{"formula": "orthorhombic ordered Sc0.25Ga0.5Al0.25N", "sg": "Amm2, #38", "case": "ε = +1.5% along [100], all other strain components zero", "xc": "rSCAN", "calculated E_g^dir [eV]": 3.131}
{"formula": "CsKBrI", "sg": "R3m", "xc": "r²SCAN", "static relative permittivity": 5.2}
{"formula": "hexagonal ordered Cs0.5Rb0.5LaO2", "sg": "P-6m2, #187", "xc": "MACE-MPA-0 (machine-learned potential)", "E_form [eV per atom]": -2.73}
{"formula": "Nb3In", "sg": "Pm-3n", "case": "+1% biaxial strain in the (110) plane", "xc": "HSE", "near-Fermi-level density of states (DOS, window half-width ≈ 0.2 eV) [states/eV per atom]": 1.167, "energy difference ΔE with respect to the unstrained lattice [meV per atom]": -1.401, "average in-plane normal stress (+ tensile, − compressive) [GPa]": 0.051}